Simulation summary

1. BaSr2Ag2Sn2 in R-3m: r2SCAN reflectance trough wavelength 410 nm, reflectance R(λ_dip) 41 %
2. BaPd3Te2 in C2/m: r2SCAN reflectance trough wavelength 740 nm, reflectance R(λ_dip) 20 %
3. La6Ag5Au in Cmmm: r2SCAN reflectance trough wavelength 600 nm, reflectance R(λ_dip) 50 %
4. Fe3Ru in P4/mmm: r2SCAN reflectance trough wavelength 480 nm, reflectance R(λ_dip) 55 %
5. Sc5CP2 in Pbam: r2SCAN reflectance trough wavelength 550 nm, reflectance R(λ_dip) 28 %
6. CaZrSb in P4/nmm: r²SCAN+rVV10 reflectance trough wavelength 600 nm, reflectance R(λ_dip) 30 %
7. Ba2Zn3Sn in Fmmm: r2SCAN reflectance trough wavelength 510 nm, reflectance R(λ_dip) 33 %
8. Sc4RhPd2Ag in R-3m: r2SCAN reflectance trough wavelength 440 nm, reflectance R(λ_dip) 23 %
9. ScRh2Bi in Fm-3m: r2SCAN reflectance trough wavelength 390 nm, reflectance R(λ_dip) 34 %
10. HfZrBiAs in P-6m2: r2SCAN reflectance trough wavelength 670 nm, reflectance R(λ_dip) 44 %
11. Y2Ir3Si in P63/mmc: r2SCAN reflectance trough wavelength 580 nm, reflectance R(λ_dip) 46 %
12. Sr2Ru2O7 in Fd-3m: r2SCAN reflectance trough wavelength 400 nm, reflectance R(λ_dip) 26 %